Computed values

ordered W<sub>0.5</sub>Mo<sub>0.5</sub>Ru<sub>2</sub>Rh (space group Amm2, orthorhombic), keeping the WMoRu<sub>4</sub>Ag<sub>2</sub> lattice
functional: hybrid DFT (HSE06)
calculated band gap: 0.00 eV

BaO<sub>2</sub> (space group Cmcm, orthorhombic)
functional: DFT (r2SCAN)
calculated band gap: 2.93 eV

ordered Sn<sub>1.5</sub>Ge<sub>0.5</sub>O<sub>3</sub> (space group R3, rhombohedral)
functional: hybrid DFT (HSE06)
calculated band gap: 3.48 eV

Be2SSe (space group P-4m2), at 2 GPa
functional: GLLB-SC
calculated band gap: 4.04 eV